First-principles data

a parallel bilayer of PtSe2 on HfS2 midway between AbC AbC and AbC BcA stacking (sites lettered from the bottom, anions in capitals, strained to a common lattice) was studied in rev-vdW-DF2 (remark: not checked against measurements), where its electrostatic potential step (vacuum above minus below) equals 21.1 mV.

Within HSE06 on r2SCAN geometries, a Ga atom (bonded to 4 O; 2.79 Å from the defect) at an O vacancy holding one H (charge +1; as H on metal; the missing O was bonded to 1 In and 2 Ga; nearest metals In at 2.0 Å, Ga at 2.7 Å, Ga at 2.9 Å, Zn at 3.2 Å and Zn at 3.3 Å) in reduced-density amorphous InGaZnO4 (ρ = 4.75 g cm⁻³) (remark: such values missed their lab check; a learned potential made the glass; includes a lasting rearrangement of the glass) is found to have a quadrupole coupling C_Q of ⁷¹Ga of 31.9 MHz.